Within r2SCAN+rVV10, monoclinic (P21/c) ZrO2 with Al on 12.5% of the cation sites and compensating vacancies on 3.12% of the O sites, with the dopants clustered on neighbouring sites (stress-free, Zr28Al4O62 cell) is found to have a unit-cell angle β of 99.9 ° and a V/N_cation of 34.23 Å3.